1. gas-phase dissociative electron attachment e⁻ + Mo(tBu)Cl5 → MoCl5 + tBu⁻: B2GP-PLYP-D3(BJ)//ωB97X-D3(BJ) (remark: not checked against measurements; the neutral has a lower form) thermochemical threshold E_th(0 K) 0.64 eV
2. gas-phase dissociative ionization e⁻ + Si(CH2SiMe3)(OMe)3 → Si(CH2SiMe3)(OMe)2⁺ + OCH3 + 2 e⁻: PBE0-D3(BJ)//ωB97X-D3(BJ) (remark: not checked against measurements) thermochemical threshold E_th(0 K) 10.52 eV
3. the gas-phase dissociative ionization e⁻ + ZrH2Cl2 → ZrH2Cl⁺ + Cl + 2 e⁻: B2GP-PLYP-D3(BJ)//ωB97X-D3(BJ) (remark: not checked against measurements) thermochemical threshold E_th(0 K) 12.73 eV
4. gas-phase ion-pair formation e⁻ + Ru(chd)(CO)2 → Ru(chd)(CO)⁻ + CO⁺ + e⁻, chd: 1,3-cyclohexadiene: r²SCAN-D4//ωB97X-D3(BJ) (remark: not checked against measurements) thermochemical threshold E_th(0 K) 15.12 eV
5. gas-phase dissociative electron attachment e⁻ + Ta(NMe2)4 → Ta(NMe2)3⁻ + NMe2: B2GP-PLYP-D3(BJ)//ωB97X-D3(BJ) (remark: not checked against measurements; spin-contaminated; an electronic state is unsure) thermochemical threshold E_th(0 K) 4.05 eV
6. loss of neutral Rh(O2CH) on electron ionization of gaseous Rh(O2CH)2 to leave a rearranged O2CH⁺ cation and 2 free electrons: ωB97M-V//ωB97X-D3(BJ) (remark: not checked against measurements) thermochemical threshold E_th(0 K) 11.39 eV
7. gas-phase dissociative electron attachment e⁻ + SiF3(OSiMe3) → SiF3 + OSiMe3⁻: B2GP-PLYP-D3(BJ)//ωB97X-D3(BJ) (remark: not checked against measurements) thermochemical threshold E_th(0 K) 3.35 eV
8. gas-phase ion-pair process e⁻ + Ir(PF3)2 → Ir(PF3)⁺ + PF3⁻ + e⁻: ωB97M-V//ωB97X-D3(BJ) (remark: not checked against measurements; includes a large, rough spin-orbit shift) thermochemical threshold E_th(0 K) 9.91 eV
9. the gas-phase ion-pair formation e⁻ + MnOBr → MnO⁺ + Br⁻ + e⁻: ωB97M-V//ωB97X-D3(BJ) (remark: not checked against measurements; spin-contaminated) thermochemical threshold E_th(0 K) 8.46 eV
10. dissociative attachment process e + ScCl2I → Cl + ScClI⁻ in the gas phase: B2GP-PLYP-D3(BJ)//ωB97X-D3(BJ) (remark: not checked against measurements; spin-contaminated) thermochemical threshold E_th(0 K) 3.63 eV
11. gas-phase dissociative electron attachment e⁻ + CH2SiMe3 → CH3Si(CH2)CH3 + CH3⁻, parent molecule: trimethylsilylmethyl radical: ωB97M-V//ωB97X-D3(BJ) (remark: not checked against measurements) thermochemical threshold E_th(0 K) 2.25 eV
12. dissociative attachment process e + SnF2Cl2 → Cl + SnF2Cl⁻ in the gas phase: r²SCAN-D4//ωB97X-D3(BJ) (remark: not checked against measurements) thermochemical threshold E_th(0 K) -0.49 eV